Simulation summary

At the LDA level, Ru2Ir9Co in P4/mmm (+2.4% (001) biaxial strain) (remark: doubtful) shows a largest spin moment on one atom of 0.246 μB. At the PBEsol+U level, ZrCrSb in Pnma (-0.8% [010] uniaxial strain) shows a largest spin moment on one atom of 3.853 μB. At the r²SCAN level, Pb2FeNbO6 in Fm-3m (+2.4% [110] uniaxial strain) (remark: not the ground state) shows a largest spin moment on one atom of 4.137 μB, an energy relative to the unstrained cell of 4.596 meV/atom and a uniaxial stress, positive in tension of 4.924 GPa. Measurements on unstrained PbFe0.5Nb0.5O3 (alloy, rhombohedral perovskite, R3) find an ordered moment of 2.55 μB (polycrystal, for Fe, 4.2 K, neutron diffraction). At the WC level, TlNiAlF6 in P312 (under biaxial strain of +3.6% in the (0001) plane, other dimensions fixed) shows a largest spin moment on one atom of 1.703 μB.